First-principles data

r2SCAN+rVV10 predicts that the etch step (*Si)2(*SiF)Si• + PF5(g) → (*Si)2(*SiF)SiF + PF4(g) (the dangling bond taking F from PF5) on silicon (100)-(2×1) with a single fluorine on each dimer atom (periodic surface cell, 1.18 nm² in area) has a zero-point energy correction to the reaction energy, from separated reactants to separated products of -0.06 eV.